formula  space group  system  method  remark  result
TaMnPt2  P4/mmm  -  r²SCAN+rVV10  doubtful: the average over energy may be far from the value at the Fermi level itself, and can even change the other way  DOS within ~0.4 eV of EF 0.375 states/eV per atom; spin polarization around the Fermi energy -40.60 %
Ba2MgAu3Ge4  P-4m2  gallium-for-germanium substitution (Ga_{Ge}) (site 1 of 3), 1-in-16 replacement  r²SCAN+D3(BJ)-ATM+SOC  -  DOS within ~0.4 eV of EF 0.362 states/eV per atom
PbSn2HgTe4  P2/m  indium-for-tin substitution (In_{Sn}) (site 2 of 2), 12.5% In doping  HSEsol  -  DOS within ~0.4 eV of EF 0.262 states/eV per atom
MgCdTe2  C2/m  -  GAM  doubtful: the average over energy may be far from the value at the Fermi level itself, and can even change the other way  DOS within ~0.4 eV of EF 0.348 states/eV per atom
Heusler NbCo2Al  Fm-3m  magnesium-for-cobalt substitution (Mg_{Co}), 25% Mg doping  MS-B86bl  -  DOS within ~0.4 eV of EF 0.374 states/eV per atom; spin polarization around the Fermi energy 56.08 %; total magnetization of the cell 2.984 μ_B; maximum site-projected spin moment 1.394 μ_B
LaFe2  Fd-3m  neutral oxygen at an interstitial site (O_{i}), 24 atoms/cell  HSE06 hybrid DFT  -  DOS within ~0.4 eV of EF 0.503 states/eV per atom; spin polarization around the Fermi energy -18.16 %; maximum site-projected spin moment 2.830 μ_B
CoNiCu2  P3m1  palladium-for-cobalt substitution (Pd_{Co}), 25% Pd doping  DFT (PBEsol)  -  DOS within ~0.4 eV of EF 0.881 states/eV per atom; spin polarization around the Fermi energy -53.47 %; total magnetization of the cell 6.886 μ_B; maximum site-projected spin moment 1.665 μ_B
IrGe4  P3_121  platinum-for-iridium substitution (Pt_{Ir}), 1-in-6 replacement  r2SCAN meta-GGA  -  DOS within ~0.4 eV of EF 0.197 states/eV per atom
Sr2Ni4AlGe3  P-4m2  neutral aluminum-on-nickel antisite (Al_{Ni}) (site 2 of 3), 30 atoms/cell  DFT-LDA  -  DOS within ~0.4 eV of EF 0.631 states/eV per atom
Mg3ZnAl3  P6_3/m  mercury-for-aluminum substitution (Hg_{Al}), 1-in-12 replacement  DFT (PBEsol)  doubtful  DOS within ~0.4 eV of EF 0.359 states/eV per atom
PdAl3  P21/m  Cd substituting for Al (3-fold site), 2.08% Cd  HSE06 hybrid DFT  -  DOS within ~0.4 eV of EF 0.206 states/eV per atom
CrFe4Ir  F-43m  rhodium-for-iridium substitution (Rh_{Ir}), 1-in-4 replacement  DFT (PBEsol)  doubtful  DOS within ~0.4 eV of EF 0.932 states/eV per atom; spin polarization around the Fermi energy 8.66 %; total magnetization of the cell 21.59 μ_B; maximum site-projected spin moment 2.040 μ_B
Ca3Mg7Zn2  R-3m  gold-for-zinc substitution (Au_{Zn}), 1-in-8 replacement  DFT (PBEsol)  -  DOS within ~0.4 eV of EF 0.601 states/eV per atom
Sc6ZnIn  P4/mmm  neutral indium vacancy (V_{In}), 32 atoms/cell  DFT (PBEsol)  -  DOS within ~0.4 eV of EF 1.498 states/eV per atom
SrAgO2  P4/mmm  neutral strontium vacancy (V_{Sr}), 32 atoms/cell  r2SCAN meta-GGA  -  DOS within ~0.4 eV of EF 0.249 states/eV per atom
Au4Ga3Sn3  P3m1  cadmium-for-gallium substitution (Cd_{Ga}) (site 1 of 3), 8.33% Cd doping  r2SCAN meta-GGA  -  DOS within ~0.4 eV of EF 0.338 states/eV per atom